First-principles data

With PET-OMat-S (machine-learned potential), we obtain for Ga_Zn in ordered Cd0.25Hg0.5Zn0.25S [I-42m, No. 121] (1 out of 4) a ΔE_sub of 0.2 eV. Calculations on a RbK2Cl3(0 1 0) slab [Immm, No. 71] (6.4 Å slab) with LDA (remark: doubtful: it includes the strain energy of another functional's geometry) yield a surface energy γ of 0.2 J/m².